Calculated properties

formula	symmetry	method	V/N [Å^3/atom]
La3Ni4	R-3	r2SCAN	20.4